{"formula": "HgS3TeZn3", "sg": "R3m, #160", "case": "(0001) in-plane biaxial strain of +1.6%", "xc": "N12", "E_strain [meV per atom]": 3.309, "mean in-plane stress σ∥ (positive = tensile) [GPa]": 1.654}
{"formula": "Hg2MgSeTe2", "sg": "Immm, #71", "case": "using the MgCd2SeTe2 cell parameters", "xc": "MVS", "near-Fermi-level density of states (DOS, window half-width ≈ 0.2 eV) [states/eV per atom]": 0.230}
{"formula": "Sn2PtS4Se2", "sg": "C2/m", "xc": "PET-OMAD-S (machine-learned potential)", "remark": "doubtful: it includes the strain energy of another functional's geometry", "ΔHf [eV atom⁻¹]": -0.43}
{"formula": "Hg3Te5Zn2", "sg": "I-4m2, #119", "xc": "LDA", "ΔHf [eV atom⁻¹]": -0.15}
{"formula": "F4O2Rb2Te", "sg": "I4/m, #87", "xc": "r²SCAN", "polycrystalline shear modulus in the Voigt-Reuss-Hill approximation [GPa]": 5.65, "isotropic Young's modulus in the Voigt–Reuss–Hill (VRH) scheme [GPa]": 14.96, "second-order elastic constant C11 [GPa]": 25.79, "second-order elastic constant C12 [GPa]": 11.50, "second-order elastic constant C13 [GPa]": 9.50}
{"formula": "LiS8", "sg": "Cm, #8", "case": "at p = 1.5 GPa", "xc": "WC", "near-Fermi-level density of states (DOS, window half-width ≈ 0.2 eV) [states/eV per atom]": 0.201}
{"formula": "F3P", "sg": "Ama2, #40", "case": "at p = 4 GPa", "xc": "HSE06+D3", "a-axis length [Å]": 7.296, "b [Å]": 7.754, "cell length c [Å]": 3.926, "density ρ [g/cm^3]": 2.631, "mean nearest-neighbour distance [Å]": 1.576, "shortest bond length from P to its first coordination sphere [Å]": 1.574}
{"formula": "AgC2N3", "sg": "Cmcm", "xc": "rVV10", "remark": "doubtful", "harmonic mean of the directional hole effective masses [m_0]": 1.343}
{"formula": "CuGaO2", "sg": "Pna21", "case": "-1.6% uniaxial strain along [001]", "xc": "r²SCAN", "longest O bond length in the first coordination shell [Å]": 2.214, "mean transverse strain ε_trans [%]": 0.702}
{"formula": "CrIr6Sc", "sg": "P4/mmm, #123", "xc": "GGA-PBEsol", "frequency of the lowest Γ-point optical mode (negative values denote imaginary frequencies) [cm-1]": 81.97}
{"formula": "CdCrO2", "sg": "R-3m, #166", "xc": "PBEsol+DMFT", "maximum dynamically screened moment of a d shell in the paramagnetic state [Bohr magnetons]": 2.874, "largest instantaneous d-shell magnetic moment [Bohr magnetons]": 3.042}
{"formula": "Sr2Ti2P2OF2", "sg": "I4/mmm", "xc": "r²SCAN", "volume [Å^3/atom]": 17.1}
{"formula": "BiInS", "sg": "C2/m, #12", "xc": "rev-vdW-DF2", "ΔHf [eV atom⁻¹]": -0.36}
{"formula": "C28H26N4S4", "sg": "P-1", "case": "at 1.5 GPa", "xc": "rVV10", "remark": "doubtful: the cell isn't fully relaxed; without LO-TO splitting", "highest-frequency Γ mode without LO–TO splitting [cm-1]": 3034}
{"formula": "AuBaP", "sg": "I-4m2, #119", "xc": "PET-OMat-S (machine-learned potential)", "second-order elastic constant C44 [GPa]": 21.62, "Hill-averaged Poisson ratio": 0.289, "longitudinal wave velocity of the polycrystalline aggregate [km/s]": 3.339, "isotropic aggregate VS [km/s]": 1.818, "Debye temperature (elastic) [K]": 202.4}
{"formula": "NbCu7", "sg": "Fm-3m", "case": "+1.6% biaxial strain in the (001) plane", "xc": "OFR2", "spin polarization ratio near the Fermi energy [%]": 33.65}
{"formula": "HgPbSe6Sn4", "sg": "P2/m, #10", "xc": "r²SCAN", "a-axis length [Å]": 7.354, "b [Å]": 4.248, "cell length c [Å]": 10.38, "density ρ [g/cm^3]": 6.947, "mean nearest-neighbour distance [Å]": 2.970, "interaxial angle β in the conventional cell [degrees]": 90.74}
{"formula": "FeNiPt2", "sg": "P4/mmm, #123", "case": "shear strain of +4.5% between the [110] and [001] directions", "xc": "r²SCAN", "mean nearest-neighbour distance [Å]": 2.609, "shortest bond length from Ni to its first coordination sphere [Å]": 2.609, "longest Ni bond length in the first coordination shell [Å]": 2.726}
{"formula": "Cd2SeTe", "sg": "P-4m2", "case": "+3% uniaxial strain along [100]", "xc": "CHGNet 0.3.0+D3(BJ) (machine-learned potential)", "frequency of the lowest Γ-point optical mode (negative values denote imaginary frequencies) [cm-1]": 13.80}
{"formula": "Zn2In3MnS8", "sg": "R-3m", "xc": "r²SCAN", "density ρ [g/cm^3]": 4.491, "mean nearest-neighbour distance [Å]": 2.421, "a-axis length [Å]": 7.464, "cell length c [Å]": 18.09, "⟨dNN⟩ (Zn site, 4-fold coordination) [Å]": 2.367}
{"formula": "HP1-S2Si", "sg": "P21/c, #14", "case": "shear strain of +2.4% between the [010] and [100] directions", "xc": "r2SCAN+D3(BJ)", "harmonic mean of the directional hole effective masses [m_0]": 1.470, "E_strain [meV per atom]": 0.460, "τ_shear [GPa]": 0.270}
{"formula": "MgNi2Ga", "sg": "Fm-3m", "xc": "WC", "ΔHf [eV atom⁻¹]": -0.33}
{"formula": "AgGaTe2", "sg": "I-42d", "case": "+1.5% biaxial strain in the (001) plane, other dimensions held", "xc": "HSE", "electron effective mass m* [m_0]": 0.09}
{"formula": "AgAu", "sg": "Pm-3m, #221", "xc": "HSEsol", "remark": "doubtful: it includes the strain energy of another functional's geometry", "total energy with respect to the P21/m structure [meV per atom]": 41.72}
{"formula": "Y4SiGeS2", "sg": "Cmmm", "xc": "r²SCAN", "near-Fermi-level density of states (DOS, window half-width ≈ 0.2 eV) [states/eV per atom]": 0.165}
{"formula": "Ag6O6Te", "sg": "R-3, #148", "xc": "GGA-PBEsol", "volume [Å^3/atom]": 14.0}
{"formula": "Sn3Te4", "sg": "R-3m, #166", "xc": "rev-vdW-DF2", "ΔHf [eV atom⁻¹]": -0.24}
{"formula": "As2MgO8Sn", "sg": "C2/m, #12", "xc": "r2SCAN-L", "calculated energy gap [eV]": 1.94}
{"formula": "Al5S4Si", "sg": "I4/m, #87", "xc": "PET-OMAD-S (machine-learned potential)", "frequency of the lowest Γ-point optical mode (negative values denote imaginary frequencies) [cm-1]": 96.57}
{"formula": "Au3Ca2In2Pd", "sg": "P3m1, #156", "case": "+2% (0001) biaxial strain, out-of-plane dimension fixed", "xc": "HSE", "calculated energy gap [eV]": 0.00}
{"formula": "InLa2Te", "sg": "R-3m, #166", "xc": "GGA-PBEsol", "near-Fermi-level density of states (DOS, window half-width ≈ 0.2 eV) [states/eV per atom]": 0.596, "Fermi-surface average of vF [10⁵ m/s]": 3.902, "total energy with respect to the Cmcm structure [meV per atom]": 96.47}
{"formula": "AuH6Ta", "sg": "R-3m, #166", "xc": "TASK", "calculated energy gap [eV]": 0.00}